Calculated properties

PET-MAD, on structures that it relaxed and DFT didn't run on (0001) TiAuAl surface [P6_3/mmc] (remark: on (0001), nearest to Al and Ti) finished: dissociative adsorption energy of H2 with fragments on neighboring sites, relaxed and evaluated with a machine-learned potential = 0.09 eV